Simulation summary

Within r²SCAN with half a core hole, an O atom (neighbours Ga at 1.81 Å (which has 4 O), Ga at 1.86 Å (4 O), Zn at 1.91 Å (4 O)) in amorphous Ga-Zn mixed oxide with a molar Ga-to-Zn ratio of 2:1 (quenched structure 7, no defects, broadening of 1 eV, energy axis shifted so the ZnO peak matches experiment) (remark: not checked against measurements; a learned potential made the glass) is found to have an absolute height of the 1st of 2 peaks in the oxygen K-edge absorption spectrum of 1.74 Mb and an absolute height of the 2nd of 2 peaks in the oxygen K-edge absorption spectrum of 0.42 Mb. Within r²SCAN with half a core hole, an O atom (neighbours Ga at 1.80 Å (which has 4 O), Zn at 1.94 Å (4 O), Zn at 1.99 Å (5 O); 3.3 Å from the defect) at an O vacancy (charge 0; the missing O was bonded to 2 In, 1 Ga and 1 Zn; nearest metals Ga at 1.5 Å, Zn at 1.8 Å, In at 2.0 Å, In at 2.5 Å and Zn at 3.3 Å) in amorphous InGaZnO4 generated with a cooling rate of 3 K/ps (broadening of 1 eV, energy axis shifted so the ZnO peak matches experiment) (remark: not checked against measurements; a learned potential made the glass) is found to have an absolute height of the 1st of 3 peaks in the oxygen K-edge absorption spectrum of 0.94 Mb, an absolute height of the 2nd of 3 peaks in the oxygen K-edge absorption spectrum of 1.20 Mb and a maximum cross-section of the 3rd of 3 peaks in the O K-edge absorption spectrum of 0.47 Mb. Within r²SCAN with half a core hole, an O atom (neighbours Ga at 1.81 Å (which has 4 O), Ga at 1.92 Å (3 O), In at 2.12 Å (5 O); 2.17 Å from the defect) at an O vacancy (charge 0; the missing O was bonded to 4 Ga; nearest metals Ga at 1.3 Å, Ga at 1.6 Å, Ga at 2.3 Å, Ga at 2.3 Å and Ga at 3.4 Å) in amorphous In-Ga mixed oxide with a molar In-to-Ga ratio of 1:5 (broadening of 1 eV, energy axis shifted so the ZnO peak matches experiment) (remark: not checked against measurements; a learned potential made the glass) is found to have an absolute height of the 1st of 2 peaks in the oxygen K-edge absorption spectrum of 1.07 Mb and an absolute height of the 2nd of 2 peaks in the oxygen K-edge absorption spectrum of 1.19 Mb. An O atom (neighbours Ga at 1.83 Å (which has 4 O), Zn at 1.94 Å (4 O), Zn at 1.99 Å (4 O)) in amorphous Ga-Zn oxide (Ga:Zn = 1:1) (defect-free, quenched sample 7, 1 eV broadening, energy scale calibrated to ZnO's measured peak) was studied in r²SCAN with a full core hole (remark: not checked against measurements; a learned potential made the glass), where its absolute height of the 1st of 2 peaks in the oxygen K-edge absorption spectrum equals 1.20 Mb and its absolute height of the 2nd of 2 peaks in the oxygen K-edge absorption spectrum equals 0.49 Mb. An O atom (of a hydroxyl; neighbours In at 2.27 Å (which has 5 O), In at 2.39 Å (6 O), In at 2.43 Å (6 O); H at 0.976 Å; 0.98 Å from the defect) at interstitial H (charge +1; as a hydroxyl; nearest metals In at 2.4 Å, In at 2.5 Å, In at 2.6 Å, In at 2.8 Å and In at 3.3 Å) in amorphous In-Zn mixed oxide with a molar In-to-Zn ratio of 5:1 (broadening of 1 eV, energy axis shifted so the ZnO peak matches experiment) was studied in r²SCAN with a full core hole (remark: not checked against measurements; a learned potential made the glass), where its absolute height of the 1st of 2 peaks in the oxygen K-edge absorption spectrum equals 1.15 Mb and its absolute height of the 2nd of 2 peaks in the oxygen K-edge absorption spectrum equals 0.97 Mb. Within LAK with a full core hole on r²SCAN geometries, the mean spectrum of 64 random O atoms in amorphous In-Ga mixed oxide with a molar In-to-Ga ratio of 2:1 (free of defects, 1 eV spectral broadening, measured ZnO peak used as the energy calibration standard) (remark: not checked against measurements; a learned potential made the glass) is found to have an absolute height of the 1st of 2 peaks in the oxygen K-edge absorption spectrum of 0.93 Mb and an absolute height of the 2nd of 2 peaks in the oxygen K-edge absorption spectrum of 0.70 Mb. An O atom (neighbours Ga at 1.96 Å (which has 5 O), Zn at 2.06 Å (5 O), In at 2.11 Å (5 O), In at 2.32 Å (5 O); 2.42 Å from the defect) at an O vacancy (charge +2; the missing O was bonded to 2 In, 1 Ga and 1 Zn; nearest metals In at 2.1 Å, Ga at 2.2 Å, In at 2.3 Å, Zn at 2.6 Å and In at 3.2 Å) in amorphous In-Ga-Zn-O (In:Ga:Zn = 2:3:1) (broadening of 1 eV, energy axis shifted so the ZnO peak matches experiment) was studied in LAK with a full core hole on r²SCAN geometries (remark: not checked against measurements; a learned potential made the glass), where its absolute height of the 1st of 2 peaks in the oxygen K-edge absorption spectrum equals 1.04 Mb and its absolute height of the 2nd of 2 peaks in the oxygen K-edge absorption spectrum equals 0.70 Mb. Within r²SCAN with half a core hole, an O atom (neighbours Zn at 1.97 Å (which has 4 O), Zn at 1.98 Å (4 O), Zn at 2.00 Å (4 O), Zn at 2.02 Å (4 O)) in amorphous In-Zn mixed oxide with a molar In-to-Zn ratio of 1:2 (quenched structure 1, no defects, broadening of 1 eV, energy axis shifted so the ZnO peak matches experiment) (remark: not checked against measurements; a learned potential made the glass) is found to have a maximum cross section σ_max of the sole O K-edge absorption peak of 1.45 Mb.